Within PBEsol on HSE06 geometries, vanadium incorporated on the Si sublattice in β-CSi (3C polytype, charge -1, spin 1, about Td symmetry, nucleus: Si with 4 C at 1.88 to 1.89 Å, 4.35 Å from the atom with the most spin, mean of 6 alike) (remark: not a gapped ground state in this method) is found to have a spin-up minus spin-down electron count in the atom's Voronoi cell of 0.005 electrons.
Interstitial Ta in zinc-blende GaAs (F-43m) (charge +2, spin 3/2, about Td symmetry, nucleus: Ga with 4 As at 2.44 to 2.48 Å, 4.72 Å from the atom with the most spin, mean of 12 alike) was studied in DD-PBE0 on HSE06 geometries (remark: the isotropic part lacks core polarization), where its Fermi contact term for ⁶⁹Ga equals 9.76 MHz and its ⁶⁹Ga anisotropic hyperfine parameter b (A∥ = a + 2b) equals 0.55 MHz.
the Si2H6* → SiH3SiH2* + H* step on Si-terminated t-MoSi2(112) at a (CH3)3CN precoverage of 2.4 nm⁻² (periodic surface cell of 1.65 square nanometres) was studied in harmonic transition-state theory on optB88-vdW//rev-vdW-DF2 (remark: the same calculation in rev-vdW-DF2 missed its lab check on clean surfaces' barriers), where its log10(kf/s⁻¹) at 200 °C equals 3.1, its log10(kf/s⁻¹) at 300 °C equals 4.5, its log10(kf/s⁻¹) at 400 °C equals 5.5, its base-10 logarithm of the per-site reverse rate constant in s⁻¹ at 300 °C and unit coverages equals -0.5 and its log10(sr) at 300 °C, with sr the reactive sticking coefficient without blocking by the layer equals -6.8.
the reaction Mo(CO)6* → Mo(CO)5* + CO* on Mo(321) precovered with 10.8 O per nm² (1.67 nm² cell) was studied in harmonic transition-state theory on RPBE//rev-vdW-DF2 (remark: the layer rearranges into a higher form than its reference, and a lower one may exist; any barrier to entering the layer is left out; may be too fast, as any rise to the separated fragments isn't counted), where its log10(sr) at 300 °C, with sr the reactive sticking coefficient without blocking by the layer equals -32.6.
Within HSE06 ΔSCF on r²SCAN+rVV10 geometries, a Cl atom (in AlCl2; bonded to Al; accepting 2 H bonds from O) of the adsorbed product of the step O-H* + AlCl3 → O-AlCl2* + HCl on am-HfO2 with a surface OH concentration of 6.7 per nm² (at a coverage of 0.84/nm²) (remark: not checked against measurements; one small patch, and a learned potential made the glass; the product may have lower forms) is found to have a ΔBE(Cl 2p3/2) vs. Cl bonded to Al in AlCl3(g) of -2.81 eV.
Within DFT-PBEsol, the band of the symmetric C-H stretch of CH3 bonded to three Ru (one mode per cell) at the reacting site before the step Me* → CH2* + H* (earlier: Me is adsorbed alone) on pristine Ru(0001) (slab model with a cell area of 1.0 nm²) is found to have a mean internuclear distance r of the bonds taking part in the stretch of 1.134 angstrom.
Co on a Ru site at the Σ9 (221)[1-10] symmetric tilt grain boundary of CsCl-structured RuAl (Γ = 1/0.80 atoms/nm²) was studied in DFT (r2SCAN) (remark: not checked against measurements; the fracture surfaces are metastable), where its effect of solute on work of separation, per solute atom, Rice-Wang (positive = cohesion-enhancing, negative = embrittling), ground-state solute site on either fracture surface equals -0.75 eV, its W_sep(segregated) − W_sep(clean), solute at the lowest-energy site on either fracture surface equals -0.15 J/m^2 and its free surface segregation energy E_seg (bulk RuAl substitutional reference, solute in its lowest-energy site on either fracture surface, exothermic negative) equals -0.93 eV.
The O atom (of those within 4 Å) whose 1s level changes most at an O vacancy (charge 0) in amorphous In-Zn oxide (In:Zn = 1:2) was studied in LAK with a full core hole on r²SCAN geometries (remark: such values missed their lab check; a learned potential made the glass; some sites may ionize in a larger cell; some sites aren't minima in HSE06; some sites include a lasting rearrangement of the glass), where its site-averaged O K-edge NEXAFS centroid for the 3 atoms with a first coordination shell of 1 In and 2 Zn (528–548 eV window, 1 eV broadening, calibrated to the experimental peak position of ZnO) equals 538.47 eV, its site-averaged O K-edge NEXAFS centroid for the 9 atoms with a first coordination shell of 1 In and 3 Zn (528–548 eV window, 1 eV broadening, calibrated to the experimental peak position of ZnO) equals 538.47 eV, its mean shift of the O K-edge absorption onset relative to the same atom in the defect-free structure (26 sites) equals -0.28 eV, its O K-edge XANES onset shift vs. the same atom without the defect (min of 26 sites) equals -0.76 eV, its highest value over 26 sites of the oxygen K-edge X-ray absorption onset shift, referenced to the same atom without the defect equals 0.41 eV and its 1σ spread in the O K-edge onset shift across 26 sites equals 0.26 eV.